[HSE06] monoclinic ZrO2 (P21/c), H in an interstitial position, charge 0, spin 1/2, about C1 symmetry, nucleus: Zr with 7 O at 2.08 to 2.26 Å, 3.24 Å from the atom with the most spin (remark: hardly checked against measurements for such a metal; this charge is never the stable one; the orbital term is left out, and may be large; the isotropic part lacks core polarization): Zr-91 spin-dipolar hyperfine constant A_dip (A∥ = A_iso + 2A_dip) = -5.87 MHz